We ran PET-OMat-S (machine-learned potential) on Li2Pt [P6/mmm] and found that its bulk modulus is 68 GPa.

We ran BLYP on wurtzite aluminum phosphide and found that its lowest optical phonon at the zone centre (negative if imaginary) is 116.5 cm⁻¹.

We ran LAK on ZrSn$_3$S$_4$Se$_4$ [P3m1] (+2.4% biaxial strain in the (0001) plane) and found that its mean electron effective mass is 0.58 electron masses.

When ordered Cd$_{0.5}$Zn$_{0.5}$O [P$\bar{4}$m2] (+1% biaxial strain in the (100) plane, other dimensions held) is calculated with DFT (PBE), the mean distance to the nearest neighbour is 2.083 Å, the shortest distance from Cd to its first shell of neighbours is 2.235 Å and the longest distance from Cd to its first shell of neighbours is 2.235 Å.

When ordered AgGa$_{1.5}$Al$_{1.5}$ [P$\bar{4}$m2] is calculated with PET-MAD-S 1.6 (machine-learned potential), the shear modulus (Hill average) is 12.27 GPa, the Young's modulus (Hill average) is 35.07 GPa, the elastic constant C11 is 120.1 GPa, the elastic constant C12 is 65.44 GPa, the elastic constant C13 is 63.98 GPa and the elastic constant C33 is 114.1 GPa.

We ran DFT (PBEsol) on ordered Sn$_{0.25}$Ge$_{0.25}$Si$_{0.5}$O$_2$ [Imm2] (+2.4% biaxial strain in the (100) plane, other dimensions held) and found that its mean in-plane stress, positive in tension is 14.24 GPa.

When 1T-platinum diselenide [P$\bar{3}$m1] (+2.4% biaxial strain in the (0001) plane) is calculated with PBE+D3(BJ), the strain normal to the (0001) plane is -3.174 %.

We ran r2SCAN meta-GGA on NaYCr$_2$O$_6$ (sodium yttrium chromium oxide) [Pmn2$_1$] and found that its largest spin moment on one atom is 2.110 μB.